Simulation summary

Within harmonic transition-state theory on rev-vdW-DF2, the elementary step W(OH)Cl4* + H* → WCl4* + H2O* on W(110) (remark: this method missed its lab check on barriers; only an estimate, as no saddle converged) is found to have a log10 of the forward rate constant in s⁻¹ (200 °C, per site at unit coverages) of 0.0, a log10 of the forward rate constant in s⁻¹ (300 °C, per site at unit coverages) of 2.6, a log10 of the forward rate constant in s⁻¹ (400 °C, per site at unit coverages) of 4.4 and a log10 of the backward rate constant in s⁻¹ (300 °C, per site at unit coverages) of 8.8.
Within HSE06 ΔSCF on r2SCAN+rVV10 geometries, a surface In atom (bonded to 4 O, and to 2 F of the adsorbate; 1.3 Å below the adsorbate-free surface's top heavy atom) beside intact adsorbed MoF6 on a-InGaZnO4 functionalized with OH at 6.9 groups/nm² (surface concentration Γ = 0.86 nm⁻²) (remark: its lab check passed, but had no case like this; one small patch, and a learned potential made the glass; the surface is metastable, as it has a lower form; at best metastable, as a reacted form is lower; a bond of the surface opens) is found to have a core-level In 3d5/2 binding-energy shift (relative to the substrate's own line) of 0.79 eV.
the Si–Nb pair (neutral atoms, isolated) (μ < 0 if Nb is δ−, lowest-energy electronic solution found) was studied in scalar-relativistic r2SCAN, where its dipole moment (1.1 Å apart) equals 2.16 D, its dipole moment (1.2 Å apart) equals 2.58 D, its dipole moment (1.3 Å apart) equals 2.68 D, its dipole moment (1.4 Å apart) equals 2.59 D, its dipole moment (1.5 Å apart) equals 0.91 D and its dipole moment (1.6 Å apart) equals 0.62 D.
Ti-site Cu in amorphous TiB2 (averaged over the different sites) was studied in r2SCAN (remark: not checked against measurements; a learned potential made the glass; sites were chosen for an easy hop of the host's atom), where its barrier to hop into a neighbouring Ti vacancy equals 0.48 eV.
the P–Tc pair (neutral atoms, isolated) (lowest state found, V(r)/(Z_1Z_2e²/4πε_0r)) was studied in scalar-relativistic r2SCAN (remark: not checked against measurements; r2SCAN's free Tc atom has a configuration that isn't the lowest in CCSD(T)), where its screening function (1.5 Å apart) equals 0.00106, its screening function (1.6 Å apart) equals 0.000389, its screening function (1.8 Å apart) equals -0.000386 and its screening function (2 Å apart) equals -0.000709.
Zn on Ti's site in rock-salt TiN (Fm-3m) was studied in r2SCAN (remark: not checked against measurements), where its relaxation volume equals 0.8 Å³, its slope of the formation energy with tensile biaxial strain in the (001) plane equals -23 meV/% and its slope of the formation energy with tensile strain under uniaxial stress along [100] equals -9 meV/%.
Within r2SCAN, a vacant oxygen site paired with an arsenic-on-silicon substitution (VO–AsSi) in α-quartz silicon(IV) oxide (total magnetic moment 0 μB for q = +1 and 1 μB for q = 0, metastable configuration at q = 0) (remark: such values missed their lab check) is found to have a relaxation energy (charge +1, from the geometry of charge 0) of 2.80 eV.
Within r2SCAN+rVV10, the reaction RuCl2* + PMe3(g) → RuCl2(PMe3)* at the added Ru atom (originally bonded to 3 Ru) on Ru(0001) slab with an adatom (simulation cell with a 1.57 nm² cross-section parallel to the surface) (remark: not checked against measurements; a state may be metastable; its electronic state is in doubt) is found to have a reaction energy of the ligand's uptake of -1.86 eV.